At the r2SCAN ΔSCF level, the hydrogen interstitial in GaInO₄Zn (P2/m) (Ga and Zn ordered in rows, charge +1, atom: O with 1 H at 0.97 Å, 1 Ga at 1.94 Å and 2 Zn at 2.08 to 2.09 Å, 1.0 Å from the defect) (remark: such values missed their lab check) shows a core-level O 1s binding-energy shift (relative to the same site in the perfect crystal) of 2.32 eV, a core-level O 1s binding-energy shift (relative to the mean over O's sites in the perfect crystal) of 2.39 eV, an initial-state part of the O 1s shift (relative to the same site in the perfect crystal) of 1.72 eV and a final-state (screening) part of the O 1s shift (relative to the same site in the perfect crystal) of 0.60 eV.